DFT results

The reaction Al-O + CH3OH → Al-OCH3 + H-O of one molecule with one Al-O bond in Al₂O₃ glass (breaking one 1.73 Å bond, chosen for its low saddle-point energy, between an attacked Al with 4 O ligands and a leaving O linking 3 Al at 127° and 134° to the bond) was studied in PBE0-D3(BJ) on r2SCAN+rVV10 geometries (remark: barely checked against measurements; a learned potential made the glass; other bonds change too; probably about 0.2 eV too low, to judge by coupled cluster on molecules; the search is unsure in glasses with a metal; includes the molecule's move from another atom, where it may react more easily; the attacked bond doesn't fully break), where its activation barrier (from the molecule's lowest state beside the bond) equals 0.33 eV.
Within r2SCAN+rVV10, the reaction Si3H8(g) → SiH(SiH3)2* + H* (dissociative adsorption) at two neighbouring rebonded atoms at a step's foot (bare Si and bare Si) on clean stepped Si(001)-2×1 with rebonded SB steps (in-plane supercell area 4.73 nm²) (remark: this method missed its lab check on barriers; other bonds change too; the steps were kept buckled, though a level form with spins is lower in some methods) is found to have an activation barrier (from the adsorbed state) of 0.15 eV, a transition-state energy (relative to the separated reactants) of -0.71 eV and an overall barrier (largest rise from any state to a later one) of 0.15 eV.
Within rev-vdW-DF2//r2SCAN+rVV10, the reaction O-Hf(C5H5)(NMe2)2* + H2O → O-Hf(NMe2)2(OH)* + CpH (co-reactant's ligand exchange; following O-H* + HfCp(NMe2)3 → O-Hf(C5H5)(NMe2)2* + HNMe2; the grafted Hf is bonded to one O of the surface) on α-cristobalite SiO₂(101) with single silanols (one OH per surface Si) at 4.9 per nm² (in-plane supercell area 1.63 nm²) (remark: r2SCAN+rVV10 missed its lab check on barriers; a higher saddle may lie on the way) is found to have an activation barrier (from the adsorbed state) of 1.03 eV, a transition-state energy (relative to the separated reactants) of 0.30 eV and a reverse barrier (from the adsorbed products) of 0.64 eV.
The reaction Si-H* + SiMe3(NMe2) → Si-SiMe3* + HNMe2 (ligand exchange on a hydrogen-ended surface) on Si₀.₅Ge₀.₅(100)(2×1)-H with all dimer atoms singly H-terminated (in-plane supercell area 1.22 nm²) was studied in ωB97M-V//r2SCAN+rVV10 (remark: not checked against measurements; one random arrangement of the alloy), where its activation barrier (from the adsorbed state) equals 1.27 eV, its transition-state energy (relative to the separated reactants) equals 0.74 eV, its reverse barrier (from the adsorbed products) equals 0.99 eV and its overall barrier (largest rise from any state to a later one, desorption included) equals 1.27 eV.
The reaction Mo(C6H6)2 → Mo(C6H6)* + C6H6 on a-Si₃N₄ with 4.3 NH₂/nm² and 4.3 NH/nm² (in-plane cell area 1.16 nm²) was studied in optB88-vdW//r2SCAN+rVV10 (remark: r2SCAN+rVV10 missed its lab check on barriers; a lower path may exist; its edge-sharing tetrahedra may be unusually reactive; one patch of a glass that a learned potential made; the saddle may be that of another motion; the slab has a lower form), where its activation barrier (from the adsorbed state) equals 1.95 eV.
Within HSE06-D3(BJ)//r2SCAN+rVV10, the reaction O-H* + MoOCl4 → O-MoCl4(OH)* on OH-terminated a-WO₃ (4.1 OH/nm²) as a model for tungsten native oxide (in-plane cell area 1.46 nm²) (remark: r2SCAN+rVV10 missed its lab check on barriers; one patch of a glass that a learned potential made; other bonds change too; the saddle may be that of another motion) is found to have an activation barrier (from the adsorbed state) of 1.00 eV and a transition-state energy (relative to the separated reactants) of -0.12 eV.
The etch step (*Ge)2(*GeH)GeF + H2O(g) → (*Ge)(*GeH)GeF(OH) + *GeH (H2O breaking the Ge-Ge back bond) on Ge(100)-(2×1), with one H on each dimer atom (1.28 nm² cell) was studied in r2SCAN+rVV10 (remark: this method missed its lab check on barriers), where its activation barrier (from the adsorbed state) equals 1.61 eV, its transition-state energy (relative to the separated reactants) equals 1.15 eV and its reverse barrier equals 0.86 eV.
Within HSE06-D3(BJ)//r2SCAN+rVV10, the reaction OH* + aniline → NHPh* + H2O on OH-terminated amorphous TiO₂ (4.1 OH nm⁻²) (in-plane cell area 1.46 nm²) (remark: r2SCAN+rVV10 missed its lab check on barriers; one patch of a glass that a learned potential made) is found to have an activation barrier (from the adsorbed state) of 1.08 eV and a transition-state energy (relative to the separated reactants) of -0.37 eV.